Simulation summary

Ru2O5 (C2/m) was studied in GGA-PBEsol, where its density of states within about 0.2 eV of the Fermi energy equals 0.389 states/eV per atom, its polycrystalline shear modulus in the Voigt-Reuss-Hill approximation equals 52.93 GPa, its Young's modulus (Voigt–Reuss–Hill average) equals 140.1 GPa, its polycrystalline Poisson's ratio ν (Hill average) equals 0.324, its polycrystalline longitudinal elastic wave velocity v_l equals 6.173 km s⁻¹ and its polycrystalline shear wave velocity equals 3.152 km s⁻¹.

Within HSEsol, a (100)-oriented VGe2 surface (I4/mmm) (d_slab = 6.5 Å) is found to have a density of states within about 0.2 eV of the Fermi energy of 0.429 states/eV per atom.